At the r²SCAN ΔSCF level, the (Zr$_{\mathrm{Al}}$–Zr$_{\mathrm{Al}}$) defect complex in AlN (charge -2, atom: Zr with 5 N at 2.10 to 2.64 Å, part of the defect) (remark: such values missed their lab check, which had only other elements) shows an initial-state contribution to the Zr 3d core-level shift relative to substitutional Zr on the Al site in charge state +1 of -3.99 eV.

At the r²SCAN ΔSCF level, the (Zr$_{\mathrm{Sc}}$–Zr$_{\mathrm{Sc}}$) defect complex in C-type Sc$_2$O$_3$ (charge -2, on the Sc site with 6 O at 2.08 to 2.16 Å, atom: Zr with 6 O at 2.04 to 2.46 Å, part of the defect) (remark: such values missed their lab check, which had only other elements) shows an initial-state contribution to the Zr 3d core-level shift relative to substitutional Zr on the Sc site in charge state +1 of -1.78 eV.